formula; space group; system; theory; remark; result
CuIn3As2Se2; P-4m2; (001) surface, ending in half a plane of Cu over Se; r²SCAN+rVV10; -; surface energy σ 0.37 J/m²
zinc blende SiGe; -; pair made of a P substitutional on Ge and a P substitutional on Ge, ordered alloy; HSE06; "P_Ge–P_Ge(0) can rearrange into a lower defect; P_Ge–P_Ge can rearrange into a lower defect"; "charge-state transition level (+1/0) referenced to the VBM 1.08 eV; charge-state transition level (+1/0) under the CBM 0.02 eV"
bismuth selenide bromide; P63mc, hexagonal; -; r²SCAN+rVV10; -; "distance between the nearest bismuth and selenium atoms 2.84 Å; distance between the nearest bismuth and bromine atoms 3.07 Å"
(101) Ti8ON4 surface; P-4m2, tetragonal; terminated by 2 Ti over Ti2N; r2SCAN; -; vacuum work function 3.09 eV